Calculated properties

Within r²SCAN+U, LaMnSbO6 (space group P312) is found to have an average on-site force constant of La of 143 N/m, an average on-site force constant of Mn of 476 N/m, an average on-site force constant of Sb of 597 N/m and an average on-site force constant of O of 220 N/m.
Sn2WO5 (space group P21/c) (at 600 K) was studied in r²SCAN+rVV10, where its 50% thermal conductivity accumulation frequency equals 30 cm-1 and its 90% thermal conductivity accumulation frequency equals 299 cm-1.